Calculated properties

cubic LiZrNiIn (F-43m), Pd_{Ni} center, 1 in 8 by r2SCAN -> lattice parameter a 6.340 Å, mean distance between the dopant and its 8 nearest neighbours 2.797 Å, relative change in volume per atom 1.254 %